TiWO₅ [Cm, #8] | DFT (r2SCAN) | conduction-band effective mass 0.82 m_0
zinc-blende beryllium polonide | DFT (PBEsol) | conduction-band effective mass 0.34 m_0
BaTa2S6 [C2/m] | hybrid DFT (HSE06) | conduction-band effective mass 0.74 m_0
Pb3Sn2S2Te3 [Cm] | DFT (r2SCAN) (remark: doubtful: the gap is so narrow that the bands may be inverted) | conduction-band effective mass 0.13 m_0
K₂HfH₆ [P-62m, #189] | WC | conduction-band effective mass 1.51 m_0
In₂AlGa₂As₄Sb [Cm, #8] | DFT (r2SCAN) | conduction-band effective mass 0.04 m_0
MgBeSe₂ [I-42d, #122] | MS1 | conduction-band effective mass 0.39 m_0
Al11InP2Sb10 [Amm2] | DFT (r2SCAN) | conduction-band effective mass 0.23 m_0
LuO2 [C2/m] | DFT (LDA) (remark: doubtful) | conduction-band effective mass 1.88 m_0
YBi₃C₆N₁₂ [R3, #146] | DFT (PBEsol) | conduction-band effective mass 0.81 m_0
Bi₄O₇ [P-1, #2] | GAM | conduction-band effective mass 1.31 m_0
YNiF5 [C2/c] | DFT (PBEsol) (remark: not the ground state; doubtful) | conduction-band effective mass 3.87 m_0
In2GeTe6 [C2/c] | vdW-DF2 | conduction-band effective mass 0.34 m_0
K3NbO2S2 [Fmm2] | MS-PBEl | conduction-band effective mass 1.47 m_0
Cu₂CdSiS₂Se₂ [P1, #1] | DFT (r2SCAN) | conduction-band effective mass 0.16 m_0
Ag₂TeS₃ [Cc, #9] | MS1 | conduction-band effective mass 0.51 m_0
CaPdO3 [Cmcm] | DFT (r2SCAN) | conduction-band effective mass 1.04 m_0
FrCuO₂ [Cmcm, #63] | r²SCAN+D4 (remark: doubtful) | conduction-band effective mass 1.75 m_0
W₂Mo₃S₉Se [Cm, #8], sheet, 1-layer | HSE06+D3(BJ) | conduction-band effective mass 0.36 m_0
CsMgTlTe₂ [C2/m, #12] | AM05 | conduction-band effective mass 0.65 m_0
hafnium molybdate (HfMo₂O₈) [P-3m1, #164], sheet, 1-layer | LAK | conduction-band effective mass 0.73 m_0
CaSnCd2O4 [Pmm2] | DFT (PBEsol) | conduction-band effective mass 0.53 m_0
C₁₆N₈H₄₈BrCl₃ [P1, #1] | DFT (LDA) | conduction-band effective mass 1.26 m_0
Ga₃AlBAs₅ [Cm, #8] | PBEsol+D3(BJ) | conduction-band effective mass 0.29 m_0
NaSnF₂Cl [P2₁/m, #11] | DFT (PBEsol) (remark: doubtful) | conduction-band effective mass 0.80 m_0
Sn3GeRuP4 [P1] | DFT (PBEsol) (remark: doubtful) | conduction-band effective mass 0.21 m_0
Mn₃PtS₈ [R-3m, #166] | r²SCAN+rVV10 | conduction-band effective mass 0.52 m_0
KLiBr₂ [Cmcm, #63] | DFT (PBEsol) | conduction-band effective mass 0.37 m_0
WMo2Se3Te3 [Cm] | MS0 (remark: doubtful) | conduction-band effective mass 0.51 m_0
RbK₂ReO₄ [I-4, #82] | DFT (PBEsol) (remark: doubtful) | conduction-band effective mass 2.65 m_0
Mg₄Te₃S [Amm2, #38] | SOGGA | conduction-band effective mass 0.23 m_0
LiTlCl₄ [C2/m, #12], sheet, 1-layer | DFT (LDA) | conduction-band effective mass 0.64 m_0